alpha-cristobalite SiO2 (101) surface carrying 4.9 × 10¹⁴ single silanols/cm², band of the symmetric C-H stretch of CH3 bonded to N (4 modes per cell) at the reacting site after the step Hf-O-H* + SiH(NMe2)3 → Hf-O-SiH(NMe2)2* + HNMe2 (earlier: HfCl4 binds at O-H and loses Cl as HCl, then H2O replaces the grafted group's Cl with OH, releasing HCl (three times)), A_cell = 1.6 nm² | rev-vdW-DF2 (remark: the product may have lower forms) | d_avg of the bonds involved in the stretching mode 1.107 Å